Task: estimate the WC result for B4As3P (space group P-43m).
Answer: average volume per atom 13.1 Å³ per atom

Task: estimate the HSE06 hybrid DFT result for Ni3CuAl2 (space group Cmmm).
Answer: electronic density of states near the Fermi level (within about 0.4 eV) 0.299 states/eV per atom